Simulation summary

At the DFT-r2SCAN level, ZrRhBi (space group F-43m) (-2% biaxial strain in the (001) plane) shows a lowest optical-branch frequency at the BZ center (negative for an imaginary mode) of 152.6 cm-1, a ⟨ε_∞⟩ of 17.07 and a mean long-wavelength refractive index of 4.132. At the MACE-MPA-0 (machine-learned potential) level, Nb3TaMo4 (space group P4/mmm, tetragonal) shows a lowest optical-branch frequency at the BZ center (negative for an imaginary mode) of 53.05 cm-1.